Computed values

When the (11-20) surface of Sc4GaC2Sb (P-6m2) (5.0 Å film) is calculated with r2SCAN+SOC, the density of states within about 0.2 eV of the Fermi level is 0.314 states/eV per atom.
We ran r2SCAN+rVV10+SOC on the (110) surface of Hf2RhZn (P4/mmm) (11.6 Å film) and found that its density of states within about 0.2 eV of the Fermi level is 0.766 states/eV per atom.
When YCu2As2 (P-3m1) is calculated with DFT (LDA), the density of states within about 0.2 eV of the Fermi level is 0.452 states/eV per atom.
When a (010)-oriented surface of Mo₃W₂Ta₃ (Immm, No. 71) (11.2 Å slab) is calculated with DFT-HSE06 (remark: doubtful), the density of states within about 0.2 eV of the Fermi level is 0.483 states/eV per atom.
We ran r2SCAN+SOC on a (101̄0)-oriented surface of In₆Au₇Sb₂ (P3̄m1, No. 164) (7.9 Å slab) and found that its density of states within about 0.2 eV of the Fermi level is 0.295 states/eV per atom.
When Au₂NiSb₆ (P3̄1m, No. 162) is calculated with DFT-r2SCAN, the density of states within about 0.2 eV of the Fermi level is 0.366 states/eV per atom.
When the (110) surface of IrNi5Zn4 (P4/mmm) (3.7 Å film) is calculated with DFT-HSE06, the density of states within about 0.2 eV of the Fermi level is 0.389 states/eV per atom.
We ran DFT-HSE06 on a (112̄0)-oriented surface of Ga₂Zn₂LaCa₂ (R3̄m, No. 166) (4.4 Å slab) and found that its density of states within about 0.2 eV of the Fermi level is 0.551 states/eV per atom.
We ran DFT-HSE06 on a (110)-oriented surface of Al₅Ni₃PtIr (P4mm, No. 99) (4.1 Å slab) and found that its density of states within about 0.2 eV of the Fermi level is 0.437 states/eV per atom.
When the (10-11) surface of PtAg2 (P-3m1) (9.2 Å film) is calculated with MGGAC (remark: doubtful), the density of states within about 0.2 eV of the Fermi level is 0.373 states/eV per atom.
We ran DFT-r2SCAN on a (101̄0)-oriented surface of kotulskite (PdTe) (P6₃/mmc, No. 194) (14.4 Å slab) and found that its density of states within about 0.2 eV of the Fermi level is 0.457 states/eV per atom.
When the (10-10) surface of Zr2N (P-3m1) (8.5 Å film) is calculated with WC, the density of states within about 0.2 eV of the Fermi level is 1.274 states/eV per atom.
We ran DFT (LDA) on GeSSe (Pmm2) (remark: doubtful: it relaxed to a cell whose proportions differ from the given one's by over 8%) and found that its density of states within about 0.2 eV of the Fermi level is 0.141 states/eV per atom.
We ran HSE12s on a (0001)-oriented surface of Pd₆Y₂B (R3̄m, No. 166) (13.9 Å slab) and found that its density of states within about 0.2 eV of the Fermi level is 0.419 states/eV per atom.
We ran DFT-r2SCAN on a (110)-oriented surface of CrW (Pm3̄m, No. 221) (10.6 Å slab) and found that its density of states within about 0.2 eV of the Fermi level is 0.779 states/eV per atom.
When a (010)-oriented surface of W₅V₄ (C2/m, No. 12) (8.6 Å slab) is calculated with DFT-PBEsol, the density of states within about 0.2 eV of the Fermi level is 0.911 states/eV per atom.
When the (101) surface of Ti4Pd4Au3 (I4/mmm) (9.9 Å film) is calculated with DFT (LDA), the density of states within about 0.2 eV of the Fermi level is 1.094 states/eV per atom.
When a (010)-oriented surface of Ni₂CaP₄ (Fddd, No. 70) (6.9 Å slab) is calculated with r2SCAN+rVV10, the density of states within about 0.2 eV of the Fermi level is 0.374 states/eV per atom.
When the (010) surface of LaO2 (P-1) (12.7 Å film) is calculated with DFT-r2SCAN, the density of states within about 0.2 eV of the Fermi level is 0.641 states/eV per atom.
When a (112̄0)-oriented surface of Bi₂PtNi (P3̄m1, No. 164) (6.4 Å slab) is calculated with r2SCAN+rVV10 (remark: doubtful), the density of states within about 0.2 eV of the Fermi level is 0.602 states/eV per atom.
We ran r2SCAN+rVV10 on ZnNiCaSr (R3m, No. 160) and found that its density of states within about 0.2 eV of the Fermi level is 0.607 states/eV per atom.
When a (110)-oriented surface of AuY₂Mg (P4/mmm, No. 123) (10.4 Å slab) is calculated with DFT-PBEsol, the density of states within about 0.2 eV of the Fermi level is 0.919 states/eV per atom.
We ran DFT-PBEsol on a slab model of the (001) surface of Nb (approx. thickness 14 Å, Ti instead of the outermost Nb) and found that its density of states within about 0.2 eV of the Fermi level is 1.398 states/eV per atom, its spin polarisation near the Fermi level is 5.59 % and its largest spin moment on one atom is 0.757 μB.
We ran vdW-DF-C09 on a (110)-oriented surface of Al₂AgV (P4/mmm, No. 123) (7.8 Å slab) and found that its density of states within about 0.2 eV of the Fermi level is 0.581 states/eV per atom.
When the (010) surface of Sc7Rh2Se2 (Imm2) (21.0 Å film) is calculated with HISS, the density of states within about 0.2 eV of the Fermi level is 0.419 states/eV per atom.
We ran DFT (LDA) on the (10-11) surface of BaCu4P2 (R-3m) (6.9 Å film) (remark: doubtful: the cells may differ in a second way, such as a distortion that only some of them made, so their differences needn't come from the stated change) and found that its density of states within about 0.2 eV of the Fermi level is 0.236 states/eV per atom.
We ran HISS on Co₂RuTa (I4/mmm, No. 139) and found that its density of states within about 0.2 eV of the Fermi level is 0.430 states/eV per atom and its mean Fermi velocity is 5.408 10⁵ m/s.
We ran optB86b-vdW on ZnTi₆Te₂ (P6̄2m, No. 189) and found that its density of states within about 0.2 eV of the Fermi level is 0.839 states/eV per atom.
We ran DFT (LDA) on a (112̄0)-oriented surface of Si₅C₃ (P3m1, No. 156) (7.9 Å slab) and found that its density of states within about 0.2 eV of the Fermi level is 0.222 states/eV per atom.
When a (101̄0)-oriented surface of RhScAs (P6̄2m, No. 189) (17.0 Å slab) is calculated with DFT-HSE06, the density of states within about 0.2 eV of the Fermi level is 0.499 states/eV per atom.
When V4InGaC2 (P-6m2) is calculated with HSEsol, the density of states within about 0.2 eV of the Fermi level is 0.453 states/eV per atom.
We ran DFT-r2SCAN on a (001)-oriented surface of Ti₃SiC (Pnma, No. 62) (17.6 Å slab) and found that its density of states within about 0.2 eV of the Fermi level is 0.705 states/eV per atom.